Simulation summary

Calculations on hexagonal MnGeN2 in #194 with r2SCAN yield an electronic DOS in a window of about ±0.2 eV centered on the Fermi energy of 0.269 states/eV per atom, a spin polarisation in the vicinity of the Fermi level of 6.67 %, a Voigt–Reuss–Hill shear modulus of 121.0 GPa, a Hill Young's modulus EH of 300.1 GPa, a c11 of 291.0 GPa and a c12 of 97.21 GPa.

With MS-PBEl, we obtain for hexagonal SrAg3Al2 in #191 an electronic DOS in a window of about ±0.2 eV centered on the Fermi energy of 0.481 states/eV per atom.

Calculations on VO2(R) (under uniaxial strain of +2.4% in the [110] direction) with PBEsol+SOC yield an electronic DOS in a window of about ±0.2 eV centered on the Fermi energy of 0.533 states/eV per atom, a largest single-site spin moment (m_max) of 1.062 μ_B and a maximum absolute m_orb over all atomic sites of 0.024 μ_B.

Calculations on rhombohedral Bi2Se3 in #166 (at 2 GPa) with WC yield an electronic DOS in a window of about ±0.2 eV centered on the Fermi energy of 0.239 states/eV per atom.

With PBEsol, we obtain for NiAl2B2 in P4/mbm an electronic DOS in a window of about ±0.2 eV centered on the Fermi energy of 0.297 states/eV per atom, a Voigt–Reuss–Hill shear modulus of 108.6 GPa, a Hill Young's modulus EH of 273.9 GPa, a c11 of 397.5 GPa, a c12 of 79.02 GPa and a c13 of 106.8 GPa.

With OFR2, we obtain for CsFeSb in P4/nmm (at 8 GPa) an electronic DOS in a window of about ±0.2 eV centered on the Fermi energy of 0.774 states/eV per atom and a largest single-site spin moment (m_max) of 2.155 μ_B.

Calculations on tetragonal UIr2Si2 in #129 with PBEsol+SOC (remark: not the ground state) yield an electronic DOS in a window of about ±0.2 eV centered on the Fermi energy of 1.294 states/eV per atom, a largest single-site spin moment (m_max) of 0.774 μ_B and a maximum absolute m_orb over all atomic sites of 1.292 μ_B. In experiments on it, the ordered moment is 0.1 μB (CaBe2Ge2 type, for U, neutron diffraction).

With r2SCAN, we obtain for Co5Cu2 in C2/m an electronic DOS in a window of about ±0.2 eV centered on the Fermi energy of 0.673 states/eV per atom, a spin polarisation in the vicinity of the Fermi level of -62.88 % and a largest single-site spin moment (m_max) of 1.892 μ_B.

With LDA, we obtain for tetragonal UIrGa5 in #123 (ε = +1.5% along [100], all other strain components zero) an electronic DOS in a window of about ±0.2 eV centered on the Fermi energy of 0.641 states/eV per atom.

With TM, we obtain for monoclinic Cu4NiSn in #5 an electronic DOS in a window of about ±0.2 eV centered on the Fermi energy of 0.397 states/eV per atom.

With r2SCAN, we obtain for PuGaSn in P6/mmm an electronic DOS in a window of about ±0.2 eV centered on the Fermi energy of 1.152 states/eV per atom, a spin polarisation in the vicinity of the Fermi level of 62.54 % and a largest single-site spin moment (m_max) of 5.443 μ_B.

Calculations on Ni4Rh5Cu in P4/mmm with PBEsol yield an electronic DOS in a window of about ±0.2 eV centered on the Fermi energy of 1.548 states/eV per atom, a Voigt–Reuss–Hill shear modulus of 110.0 GPa, a Hill Young's modulus EH of 288.2 GPa, a c11 of 406.8 GPa, a c12 of 154.3 GPa and a c13 of 212.8 GPa.